Task: estimate the GGA-PBEsol result for CuK2NbSe4 (No. 70).
Answer: mean atomic volume 28.1 Å³/atom

Task: estimate the GGA-PBEsol result for the (101) surface of BaSr2Sc2O6 (I4/mmm) (8.0 Å film).
Answer: IP 4.50 eV